DFT (PBEsol) gives a single Cu adatom on one layer of pseudomorphic Ir on Rh(111) (remark: the same calculation in r2SCAN+rVV10 missed its lab check on metal adatoms; the added element's arrangement is assumed) an adsorption energy relative to the free atom (negative = bound) of -3.542 eV.

r2SCAN+rVV10 predicts that substitutional P on the Se site in a freestanding pentagonal PdSe2 monolayer has a stable defect charge q (EF = midgap) of 0.00 e.

r2SCAN+rVV10 gives polar orthorhombic (Pca21) Hf0.5Zr0.5O2 with Y on 6.25% of the cation sites and compensating vacancies on 1.56% of the O sites (film orientation (111), +3% biaxial strain, Hf15Zr15Y2O63 simulation cell, one quasi-random structure) a Bader charge of Y (average) of 2.25 e, a Bader charge of Hf (average) of 2.73 e, a Bader charge of Zr (average) of 2.69 e and a Bader charge of O (average) of -1.36 e.

DFT (PBEsol) gives Al at the Σ13 symmetric tilt grain boundary of fcc Cu with boundary plane (320) and tilt axis [001] (one segregated atom for every 0.69 nm² of boundary) (remark: only its sign in r2SCAN was checked against measurements) a Rice-Wang ΔW_sep per solute, no solute migration to a better surface site after cleavage (< 0 embrittling) of 0.14 eV.

r2SCAN+rVV10 gives the band of the symmetric N-C stretch of CH3 bonded to N (mixed with the rock of CH3 bonded to N; Si-N stretch of N bonded to two C and Si; one mode per cell) at the reacting site after the step SiMe3(NMe2) → SiMe3* + NMe2* on adsorbate-free Si(100) with tilted dimers in a p(2×2) arrangement (computational cell 1.2 nm² in area) (remark: not checked against measurements; this method's intensities are noisy on Si and Ge, and weak ones by twofold or more; the product may have lower forms) an IR intensity per cell with the field normal to the surface of 22 km/mol.

RPBE//rev-vdW-DF2 predicts that NH adlayer on the Al/Sc-terminated Al3Sc(111) surface (slab area 1.16 × 10⁻¹⁴ cm² per cell) (remark: not checked against measurements; the surface itself rearranges) has a ΔEf per adsorbate at 13.8 nm^-2 vs. NH3(g) and H2(g), mean of -0.47 eV.

PBEsol + a Boltzmann size-effect model gives half-Heusler NiZnSb (orientation-averaged, single crystal, diffuse surface scattering (p = 0)) (remark: not checked against measurements; its bulk resistivity comes from a calculation that missed its lab check) a 295 K resistivity of a square nanowire, 5 nm × 5 nm cross-section of 26.7 μΩ cm, a 295 K resistivity of a square nanowire, 10 nm × 10 nm cross-section of 17.1 μΩ cm, a 295 K resistivity of a square nanowire, 20 nm × 20 nm cross-section of 12.2 μΩ cm and a 295 K resistivity of a square nanowire, 50 nm × 50 nm cross-section of 9.33 μΩ cm.

r2SCAN meta-GGA predicts that ordered Cd-for-Ga substitution (1 per 8 Ga sites) in gallium mononitride in P6_3mc, hexagonal (wurtzite-type, uncharged Ga7CdN8 cell in space group P3m1, under pure shear stress along [-12-10] on (10-10), remaining stresses relaxed) (remark: run without spin, though a magnetic state lies lower at the highest stress; on a coarse k-mesh that may miss the band edges) has an energy gap Eg at the strain where the r2SCAN stress is largest (top of the filled states to bottom of the empty states, vanishing if the solute adds free electrons or holes) of 0.00 eV.

RPBE//rev-vdW-DF2 gives (CH3)2NNH2* dissociation to CH3N(CH3)NH* + H* over ε-TaN(10-11) with N termination an ETS − EIS, with the adsorbed reactant as initial state of 0.44 eV and a transition-state energy relative to the gas-phase reactant of -0.46 eV.

rev-vdW-DF2//r2SCAN+rVV10 gives OsO4 adsorbed on α-cristobalite SiO2(101) with 4.9 single silanols per nm² (coverage 0.61 per nm², intact) (remark: the same calculation in r2SCAN+rVV10 missed its lab check) an adsorption energy (negative if bound) of -0.34 eV.

rev-vdW-DF2 gives the surface step Mo(C2H5)Br3* + H* → MoBr3* + C2H6* on the (110) face of molybdenum (remark: this method missed its lab check; a reactant or product has no intact minimum; further bonds break past the saddle) a reaction barrier referenced to the separately adsorbed reactants of 1.00 eV.

r2SCAN+rVV10 gives a free-standing (011) film of 3 cation layers cut from monoclinic (P21/c) HfO2 (bare) (remark: not checked against measurements) a mean QTAIM charge of the cations in cation plane 1 from the surface with the higher vacuum level of 2.59 e, a mean QTAIM charge of the cations in cation plane 2 from the surface with the higher vacuum level of 2.61 e and a mean QTAIM charge of the cations in cation plane 3 from the surface with the higher vacuum level of 2.56 e.